According to DFT-r2SCAN, the (101) surface of Pt31HfS32 (space group Imm2) has a surface energy of 1.1 J/m2.